Calculated properties

hydroxylated hexagonal La<sub>2</sub>O<sub>3</sub>(0001) with a surface OH concentration of 10.0 × 10¹⁴ cm⁻², reaction O-H* + Ta(NMe2)5 → O-Ta(NMe2)4* + HNMe2 (first ligand exchange), 1.20 nm² simulation cell
functional: r²SCAN+rVV10
length of the new Ta-O bond in the product: 1.85 Å